Ga₂NP (P4̄m2, tetragonal) was studied in hybrid DFT (HSE06), where its calculated bandgap energy equals 1.4 eV.
B₂Ga₃NP₄ (R3m, rhombohedral) was studied in DFT-PBEsol, where its average volume per atom equals 15 Å^3/atom.
Within DFT (r2SCAN), Cd₄Hg₄S₇Se (P3m1, trigonal) is found to have a CBM effective mass of 0.06 mₑ.
AsBi₄Ga₄In (R3m, rhombohedral) was studied in PET-OMat-S (machine-learned potential), where its average volume per atom equals 33 Å^3/atom.
AuGaTe₂ (I4̄2d, tetragonal) was studied in DFT-PBEsol, where its average volume per atom equals 30 Å^3/atom.
Within hybrid DFT (HSE06), CaO₄Sn₃ (P6̄2c, hexagonal) is found to have a heat of formation of -1.6 eV atom⁻¹.
1T-HfSe2 (P-3m1) (at 1 GPa) was studied in DFT (LDA), where its average volume per atom equals 23 Å^3/atom.
cubic diamond (C) was studied in GLLB-SC, where its calculated bandgap energy equals 5.4 eV. In the lab, it shows a band gap of 5.33 eV (diamond).